{"formula": "K2NiF4-type HfSr2O4", "case": "Sr interstitial (Sr_i), at the allowed chemical potentials that minimize its formation energy", "xc": "r2SCAN with HSE06 band edges", "remark": "further charges may be stable; The perfect crystal gains by a distortion that a defect or a carrier set off in another calculation, so it is probably unstable at 0 K, and these numbers are for the undistorted form", "formation energy (EF = Eg/2) [eV]": 0.26}
{"formula": "Ti2TeSe3", "sg": "Pm", "xc": "r2SCAN+rVV10", "calculated energy gap including spin-orbit interaction [eV]": 0.00}
{"formula": "α-Ga4GeO8", "case": "O interstitial (O_i)", "xc": "r2SCAN with HSE06 band edges", "zero-phonon line for electron capture in charge state +1 [eV]": 2.76, "dFC (electron capture, initial charge state +1) [eV]": 2.04}
{"formula": "calcium-ferrite-type CaCr2O4", "case": "(001)-oriented surface, outermost layer O, subsurface CaO, from the bulk band edges", "xc": "r2SCAN+U", "CBM depth below vacuum [eV]": 2.32}